Calculated properties

tetragonal CaRhN (P4₂/mmc) / r2SCAN-L (remark: doubtful) / reflectance (589 nm): 52.28 % / refractive index at 589 nm: 1.296 / k (589 nm): 2.365
orthorhombic CrMn₃Ni₂ (Amm2), +1.6% biaxial strain parallel to (001) / r2SCAN / reflectance (589 nm): 71.72 % / refractive index at 589 nm: 3.844 / k (589 nm): 5.559 / refractive index at 193 nm: 0.870 / k (193 nm): 2.158
orthorhombic IrPb (Cmcm) / SCAN / reflectance (589 nm): 54.37 % / refractive index at 589 nm: 2.616 / k (589 nm): 3.140 / refractive index at 193 nm: 1.216 / k (193 nm): 2.316
orthorhombic HfCuGa (Pnma) / r2SCAN / reflectance (589 nm): 41.62 % / refractive index at 589 nm: 2.638 / k (589 nm): 2.200 / refractive index at 193 nm: 1.917 / k (193 nm): 2.418
MgSn3C (Pm-3m) / PBEsol / reflectance (589 nm): 91.13 % / refractive index at 589 nm: 0.728 / k (589 nm): 5.461 / refractive index at 193 nm: 0.373 / k (193 nm): 1.908
Ta4Mo3 (I4/mmm), -2% uniaxial strain along [100] / r2SCAN / reflectance (589 nm): 53.98 % / refractive index at 589 nm: 3.346 / k (589 nm): 3.193 / refractive index at 193 nm: 1.230 / k (193 nm): 3.351
GaAlNSb (Pmn21) / r2SCAN+D3(BJ) (remark: doubtful: the cell's symmetry or starting geometry may have kept it from a lower structure) / reflectance (589 nm): 50.51 % / refractive index at 589 nm: 1.716 / k (589 nm): 2.548 / refractive index at 193 nm: 1.388 / k (193 nm): 1.913
orthorhombic NiPt (Amm2), +1% [001] uniaxial strain / TASK / reflectance (589 nm): 69.10 % / refractive index at 589 nm: 2.491 / k (589 nm): 4.479 / refractive index at 193 nm: 1.245 / k (193 nm): 1.658
monoclinic RuAu₂O₂F₄ (C2/m) / SOGGA / reflectance (589 nm): 46.35 % / refractive index at 589 nm: 1.530 / k (589 nm): 2.237 / refractive index at 193 nm: 1.519 / k (193 nm): 0.840
monoclinic In₃GaAs₃P (Cm) / PBEsol / reflectance (589 nm): 41.94 % / refractive index at 589 nm: 3.959 / k (589 nm): 1.638 / refractive index at 193 nm: 1.011 / k (193 nm): 2.396
monoclinic MnNbS₄ (P2/m) / rev-vdW-DF2 / reflectance (589 nm): 32.41 % / refractive index at 589 nm: 3.055 / k (589 nm): 1.280 / refractive index at 193 nm: 1.488 / k (193 nm): 1.706
tetragonal Mn₂RuGaN (P4/mmm) / rMS-RPBEl / reflectance (589 nm): 49.59 % / refractive index at 589 nm: 3.232 / k (589 nm): 2.781 / refractive index at 193 nm: 1.388 / k (193 nm): 2.473